Calculated properties

transition-state theory on optB88-vdW//r²SCAN+rVV10 predicts that the reaction Ru(tmm)(CO)3 → Ru(CO)3* + tmm* (Ru(tmm)(CO)3 = tricarbonyl(trimethylenemethane)ruthenium) on disordered RuO₂ on Ru(0001) with an OH density of 3.8 nm⁻² (ruthenium native-oxide model) (1.57 nm² cell, gas at 10 Pa) (remark: r2SCAN+rVV10 missed its lab check on sticking probabilities; includes a change of the surface's moments; its electronic state is in doubt; one patch of a glass that a learned potential made; the adsorbed molecule has a nearly broken bond; with estimated vibrations) has a log10 of the first-order rate constant for reaction of the adsorbed species, in s⁻¹, at 250 °C of -0.8.
r²SCAN+rVV10//rev-vdW-DF2 gives a (022̄1)-oriented Ni₂Al₃ surface (#164) (outer planes as cut: Al2/Al/Ni/Ni at depths of 0.0/0.1/0.8/0.9 Å, axes: 4.0 × 4.0 × 4.9 Å) (remark: not checked against measurements) a WF of 4.45 eV.
r²SCAN+rVV10//rev-vdW-DF2 predicts that the surface reaction CHCO_ads → CHC_ads + O_ads on single-crystal Cu(111) (remark: not checked against measurements) has a reaction energy with each species adsorbed separately of 0.61 eV.
LDA on r²SCAN+rVV10 geometries gives a free-standing (110) film of 8 cation layers cut from polar orthorhombic (Pca21) ZrO2 (polar axis c, with 5 H2O taken up on each face per 37 Å² cell) (remark: the same calculation in r2SCAN+rVV10 missed its lab check) a γ_surf (mean of both faces, relative to the crystal and free H2O at 0 K) of -1.58 J/m^2 and an E_ads per H₂O on the clean slab (negative if exothermic) of -1.534 eV.
DLPNO-CCSD(T)/CBS//B3LYP-D4 plus ωB97M-V/SMD solvation gives Si(CH₃)₂(OH)–CH₃ + HF₂⁻(aq) (Si–C cleavage, low-k SiCOH cluster model) (3 further explicit waters, etchant at 1 mol/L, direct path with no adduct) (remark: this method missed its lab check; the change with temperature is unreliable; B3LYP-D4 and ωB97M-V disagree, so the saddle may be misplaced) a log10 of the Eyring rate constant per bond (s⁻¹) at 80 °C and 1 M etchant of -13.2.
DD-RSH-CAM gives Er on C's site in 4H-SiC (P63mc) (on the 2a site with 4 Si neighbours at a mean 1.89 Å) (remark: this method missed its lab check; 4f levels left out) an ε(+4/+3) − E_v of 0.65 eV, an E_c − ε(+4/+3) of 2.69 eV, an ε(+3/+2) − E_v of 1.34 eV, an E_c − ε(+3/+2) of 2.00 eV, an ε(+2/+1) − E_v of 2.06 eV and an E_c − ε(+2/+1) of 1.28 eV.
HSE06 hybrid DFT gives diffusion of interstitial Li in ZB InP (path: the lowest for long-range travel, charge +1) a diffusion barrier of 0.63 eV.
r²SCAN+rVV10 gives a cluster of 6 Mo atoms on TiN(111) where the next N layer is replaced in full by O (unreacted with the surface) (remark: this method missed its lab check; an idealized termination) an energy of the heaped or upright form less the flat-lying form of -0.12 eV.
LAK ΔSCF on r²SCAN geometries predicts that a Zn atom (with a share of the trapped electrons; neighbours O at 1.88, 2.14 and 2.14 Å; nearest metal In at 2.60 Å; 3.89 Å from the defect) at an O vacancy holding one H (charge -1; as H on metal; the missing O was bonded to 1 In and 2 Ga; nearest metals Ga at 1.6 Å, In at 2.3 Å, Ga at 2.6 Å, Zn at 3.5 Å and Ga at 3.5 Å) in low-density a-InGaZnO₄ (ρ = 5.53 g/cm³) (remark: not checked against measurements; a learned potential made the glass; metals trap two of the electrons, and in HSE06 such forms are almost never as stable as charge +1; includes a lasting rearrangement of the glass; without the cell's charged background, about 0.2 eV higher per unit of positive charge) has a Zn 2p core-level binding energy shift relative to the Zn average in the defect-free film of -0.04 eV.
r²SCAN + T-matrix and Boltzmann transport gives Al in an interstitial position in zinc-blende Ge₀.₅Si₀.₅ (ordered model, charge +1, no free-carrier scattering, 1e20 defects/cm³) (remark: this method missed its lab check on dopants that give free carriers; the real, disordered material conducts heat much less well) a mean phonon-defect scattering rate τ⁻¹ at 0.5 THz from the force-constant perturbation V_K alone of 0.0060 ns⁻¹, a mean phonon-defect scattering rate τ⁻¹ at 1 THz from the force-constant perturbation V_K alone of 0.091 ns⁻¹, a mean phonon-defect scattering rate τ⁻¹ at 1.5 THz from the force-constant perturbation V_K alone of 0.52 ns⁻¹, a mean phonon-defect scattering rate τ⁻¹ at 2 THz from the force-constant perturbation V_K alone of 3.0 ns⁻¹, a mean phonon-defect scattering rate τ⁻¹ at 3 THz from the force-constant perturbation V_K alone of 39 ns⁻¹ and a mean phonon-defect scattering rate τ⁻¹ at 4 THz from the force-constant perturbation V_K alone of 43 ns⁻¹.
r²SCAN ΔSCF predicts that a Si-site vacancy in alpha-quartz SiO₂ (#154) (charge 0, atom: O with 2 Si at 1.59 Å, 2.5 Å from the defect) (remark: such values missed their lab check) has an O 1s core-level shift relative to the perfect crystal of -0.25 eV, an O 1s initial-state CLS vs. defect-free bulk of -0.31 eV and a core-hole screening component of the oxygen 1s XPS chemical shift vs. the defect-free crystal of 0.06 eV.
PBE0-D3(BJ)/SMD//B3LYP-D4 predicts that the wet-etch step in which aqueous OH⁻ breaks the SiHF-Si bond on a Si(100)-like edge of the H-capped Si10 cage (3 further explicit waters, etchant at 1 mol/L, associative path) (remark: this method missed its lab check; the change with temperature is unreliable; rough, as its top isn't a saddle) has a log10 of the Eyring rate constant per bond (s⁻¹) at 80 °C and 1 M etchant of 4.3.
ωB97M-V/C-PCM//B3LYP-D4 with no outer waters predicts that the aqueous-phase ligand exchange between [Zr(OH)₄(H₂O)₂] and C₂H₂O₄ yielding [Zr(C₂O₄)(OH)₂(H₂O)₃] + H₂O (ligand, in any protonation state: oxalate) (remark: not checked against measurements, and ωB97M-V/SMD's mean absolute error on binding constants is 8.1 log units) has a log K at 25 °C of 13.4.
HSE06 hybrid DFT gives the F-F pair (Fᵢ–Fᵢ) in bixbyite In₂O₃ (#206) (charge -1, spin 1/2, about C1 symmetry, nucleus: F with 2 In at 2.12 to 2.16 Å and 1 O at 2.31 Å, part of the defect, 2.31 Å from the atom with the most spin) a site spin magnetisation (Voronoi-cell integration) of 0.056 electrons, a s-orbital spin population in the atom's PAW sphere of 0.001 electrons and a p-orbital spin population in the atom's PAW sphere of 0.054 electrons.
DFT-LDA gives anatase TiO₂:Ge (6 Ge_Ti per 8 f.u.) (one quasi-random cell, stress-free) (remark: the same calculation in r2SCAN+rVV10 missed its lab check; these methods wrongly put other TiO2 phases below rutile) a ΔE_tot w.r.t. the rutile-type phase of 152.8 meV per formula unit.
GGA-PBEsol predicts that Al self-diffusion along the Σ11 (332)[1-10] symmetric tilt grain boundary in fcc Al (remark: the same calculation in r2SCAN missed its lab check) has an activation energy for Al vacancy migration along [11̄0] of 0.30 eV, an activation energy for Al vacancy migration along [113̄] of 0.59 eV and an aluminum self-interstitial migration barrier, [11̄0] direction of 0.39 eV.
GGA-PBEsol predicts that monoclinic P21/c HfO₂ with 6.25% cation-site Sr doping and 3.12% of O sites vacant for charge compensation (clamped to the polar phase's (001) plane at -2% biaxial strain, in its own lowest orientation, one quasi-random Hf30Sr2O62 cell) (remark: not checked against measurements) has an average clamped static dielectric constant of 18.2, a clamped static out-of-plane κ for the long axis along the film normal and the 2-fold axis in the film plane of 15.8, a ⟨ε_∞⟩ of 4.89, an ε_min^S (static, smallest principal value) of 15.4, an intermediate principal value of the clamped static dielectric tensor of 18.5 and a largest principal static relative permittivity ε^S of 20.6.
HSE06 + transition-state theory with r²SCAN prefactors gives an O vacancy in amorphous In-Ga-Zn oxide (In:Ga:Zn = 10:1:1) (177-atom sample no. 7) (remark: a learned potential made the glass; not checked against measurements; the highest saddle's energy is only estimated; corrected for the glass's own relaxation) a log10 of the defect diffusion coefficient in cm²/s for charge state +2 at 100 °C of -17.5, a log10 of the defect diffusion coefficient in cm²/s for charge state +2 at 200 °C of -14.3, a log10 of the defect diffusion coefficient in cm²/s for charge state +2 at 300 °C of -12.3 and a log10 of the defect diffusion coefficient in cm²/s for charge state +2 at 400 °C of -10.8.
r²SCAN ΔSCF on r²SCAN+rVV10 geometries predicts that an O atom (bonded to C and Al, and to Ru of the surface) of intact adsorbed AlMe2(OiPr) on Ru(0001) with one hcp-bound O atom per four top-layer Ru atoms (2×2 periodicity) (coverage 0.99 per nm²) (remark: not checked against measurements) has a core-level O 1s binding-energy shift (relative to O bonded to C and Al in gaseous AlMe2(OiPr), after adding the adsorbate-free surface's work function) of -0.87 eV, an initial-state part of the O 1s shift (relative to O bonded to C and Al in gaseous AlMe2(OiPr), after adding the adsorbate-free surface's work function) of 1.80 eV and a final-state (screening) part of the O 1s shift (relative to O bonded to C and Al in gaseous AlMe2(OiPr), after adding the adsorbate-free surface's work function) of -2.67 eV.
r²SCAN+rVV10 predicts that one NO molecule in H-free amorphous silicon oxycarbide with 9 at.% C (Si₄₂C₁₀O₆₄ model) (at one cell's bottleneck, in a ring of 7 Si and 7 O atoms, centred 2.29 Å from the nearest atom of the undisturbed glass, closest contact O to O 2.50 Å, at the transition state) (remark: the glass is a bond-switching model; the search can miss sites where the gas takes an electron or reacts; the barrier is only a lower bound for its path) has a largest harmonic wavenumber of the guest species with the host immobilized of 1990 1/cm, a 2nd highest harmonic frequency from the guest-only partial Hessian of 290 1/cm, a guest harm. vib. freq. (3rd highest, glass fixed) of 180 1/cm, a 4th highest harmonic frequency of the guest (host atoms fixed) of 180 1/cm and a 5th highest harmonic frequency of the guest (host atoms fixed) of 150 1/cm.
rev-vdW-DF2//r²SCAN+rVV10 predicts that the reaction Cl* + H* → HCl(g) (recombinative desorption) at neighbouring atoms of two dimers in one row (Si-Cl and Si-H) on Si(001)-(2×1) with spectator H adatoms and a single P atom buried directly below the reaction site (2.36 nm² cell) (remark: r2SCAN+rVV10 missed its lab check on barriers) has a forward reaction barrier, E_a,fwd of 1.86 eV, a reverse activation barrier measured from the adsorbed final state of 0.03 eV and an overall energy barrier including desorption (largest rise from any state to a later one) of 2.00 eV.
harmonic transition-state theory on r²SCAN+rVV10//rev-vdW-DF2 gives the reaction Mo(C2H5)Cp2Cl* → MoCp2Cl* + C2H5* on Mo(110) (remark: the same calculation in rev-vdW-DF2 missed its lab check on barriers; a lower path, on which other bonds change too, may exist) a base-10 logarithm of the forward reaction rate constant in s⁻¹ at 200 °C of 4.0, a base-10 logarithm of the forward reaction rate constant in s⁻¹ at 300 °C of 5.6, a base-10 logarithm of the forward reaction rate constant in s⁻¹ at 400 °C of 6.7 and a base-10 logarithm of the per-site reverse rate constant in s⁻¹ at 300 °C and unit coverages of -0.1.
PBE0-D3(BJ) gives the gas-phase reaction SnH2Me2 → SnH2Me + Me a d(Sn-C) to the leaving ligand in the reactant of 2.144 Å, a total Wiberg-Mayer bond order to the leaving ligand of 0.91, a relaxed bond force constant k_relaxed for the bond that dissociates of 216 N/m, a total Bader charge of the departing ligand in the reactant complex of -0.37 e and an electronic dissociation energy to frozen fragments of 330 kJ/mol.
RPBE//rev-vdW-DF2 gives AlHI₂ adsorbed on NiAl(110) exposing both Al and Ni atoms (remark: the same calculation in rev-vdW-DF2 missed its lab check on binding energies) a Gibbs adsorption energy within the harmonic approximation at 200 °C and 10 Pa of 0.09 eV, a Gibbs adsorption energy within the harmonic approximation at 300 °C and 10 Pa of 0.36 eV and a Gibbs adsorption energy within the harmonic approximation at 400 °C and 10 Pa of 0.63 eV.